Calculated properties

zinc-blende SiGe [F4̄3m], tungsten at the silicon position (WSi), an ordered alloy, in its lowest form at each charge | HSE06 (remark: the same atoms are lower as another defect; the spin is unsure; a charge isn't stable at this strain; not checked against measurements) | ε(0/-1) − E_VBM at -2% (001) biaxial strain, lowest-energy orientation: 0.891 eV | ε(0/-1) − E_VBM at +2% (001) biaxial strain, lowest-energy orientation: 0.842 eV